Formula, Symmetry, Case, Method, Remark, Result
trigonal ordered Mg0.5Zn0.5O, "P3m1, no. 156", -1.5% biaxial strain in the (0001) plane, PBE, -, energy relative to the unstrained structure 3.755 meV/atom; direction-averaged in-plane stress σ_ip (positive for tension) -3.187 GPa
tetragonal IrPtRu3Si5, "P4mm, no. 99", -, MACE-MPA-0 (machine-learned potential), -, cell volume per atom 13.1 Å^3/atom
VCuCl2F, C2/m, at 4.5 GPa, PBEsol, doubtful: it relaxed to a cell whose proportions differ from the given one's by over 8%, cell volume per atom 15.7 Å^3/atom
Sr2HfZrO6, P4/mmm, at 20 GPa, PET-OMat-S+D3(BJ) (machine-learned potential), -, cell volume per atom 12.8 Å^3/atom
CoFeO4, -, two-dimensional (2D) nanosheet, LDA, -, work function Φ 7.70 eV
orthorhombic GaB3N3Sb, "Pmm2, no. 25", -, revPBE+D3(BJ), -, DOS within ~0.2 eV of E_F 0.166 states/eV per atom
orthorhombic TiGe3O8, "Immm, no. 71", on the lattice of TiSi3O8, PBEsol, doubtful, electron band mass 1.37 m0
orthorhombic bismuth antimonate, "Cmmm, no. 65", at 8 GPa, PBE, -, longest O bond length in the first coordination shell 2.079 Å; ΔV/V -5.095 %